First-principles data

HSE06 predicts that a random alloy of Cu0.125Ag0.875AlTe2 in I-42d has a theoretical band gap with SOC of 1.95 eV and a theoretical band-gap bowing of 0.25 eV. r2SCAN gives a double perovskite Ba2NiOsO6(111) slab (top layer a half layer of Ni, then BaO3) an outward displacement of the outermost Ni atoms relative to the slab centre of -0.64 Å. HSE06 gives a BaPr2ZnO5(102) slab in I4/mcm (top layer Pr, then O, from the bulk band edges) (remark: 4f levels left out) an electron affinity of 0.4 eV. r2SCAN with HSE06 band edges gives antisite P on the Ga sublattice (PGa) in ordered Ga0.5Al0.5P in R3m (under the most favorable growth conditions for the defect) an E_form (EF at midgap) of 1.85 eV. PBE0 gives the Sn–Mg complex (SnSi–MgSi) in alpha-quartz SiO2 (remark: the host may rearrange around Mg_Si–Sn_Si(0); the host may rearrange around Mg_Si(0)) a pair binding energy for (Mg_{Si}–Sn_{Si}) (q = 0) from Mg_{Si} (q = 0) + Sn_{Si} (q = 0) (positive means attraction) of 1.44 eV. r2SCAN predicts that a Ba7Al(BO3)6(3-2-12) slab in R-3 (top layer 2 O (out of 3 O), then O (out of 3 O) and B) has an outward displacement of the outermost O atoms relative to the slab centre of -0.33 Å. r2SCAN with HSE06 band edges predicts that interstitial O (O_{i}) in Ca11Al14O32 in C2 has a N_unpaired (q = +1) of 1, a N_unpaired (q = 0) of 0.00, a N_unpaired (q = -1) of 1 and a N_unpaired (q = -2) of 0.00. r2SCAN+rVV10 gives the (010) surface of AgZnInTe3 in Cm (ending in AgZnInTe3 over AgZnInTe3, from the bulk band edges) an electron affinity of 4.4 eV. r2SCAN with HSE06 band edges predicts that a vacant O site (VO) in K2NiF4-type Ca2SiO4 (4c site at fractional coordinates (0, 0.5, 0), growth optimized for forming this defect) (remark: further charges may be stable) has an E_form (EF at midgap) of 0.49 eV. r2SCAN gives a neutral vacant Pt site (VPt) in Pt5InSi in P4/mmm (Wyckoff position 1a at (0, 0, 0), Pt-rich limit) an unrelaxed formation energy E_f of 0.73 eV and a change in total magnetic moment of 0.0 μ_B. r2SCAN with HSE06 band edges predicts that interstitial H (H_{i}) in SrB2S4 in P2_1/c has a transition level ε(+1/−1) measured from the VBM of 1.45 eV and a transition level ε(+1/−1) measured down from the CBM of 2.38 eV. r2SCAN predicts that Hf2N in Pnnm has a ΔEf of -1.4 eV atom⁻¹. r2SCAN predicts that the Zr–Zr complex (ZrY–ZrY) in cubic Y2O3 has a metastable transition level ε(+2/+1) measured from the VBM of 4.09 eV and a metastable transition level ε(+1/0) measured from the VBM of 4.04 eV. r2SCAN+rVV10 with HSE06 band edges gives a vacant Sn site (VSn) in ordered Mg0.5Zn0.5SnAs2 in I-4 (Wyckoff position 2d (0, 0.5, 0.75), growth conditions most favorable for the defect) an E_form (EF at midgap) of 1.76 eV. r2SCAN gives a Cu5Sc5O13(100) slab in P1 (top layer Cu, then O, from the bulk band edges) an electron affinity of 4.9 eV. r2SCAN+rVV10 with HSE06 band edges predicts that a Sn-for-In substitution (SnIn) in ordered AgIn0.5Al0.5Te2 in I-4 has a zero-phonon energy for hole capture at a centre of charge 0 of 0.90 eV, a Franck-Condon shift dFC for capture of a hole by a center of charge 0 of 0.20 eV, a mean phonon energy ħω for hole capture at q = 0 of 20 meV, a Huang–Rhys factor (lower bound) for hole capture in the 0 charge state of 10.3, a classical hole capture barrier (q = 0) of 0.60 eV and a vertical emission energy for radiative hole capture by the 0 state of 0.69 eV.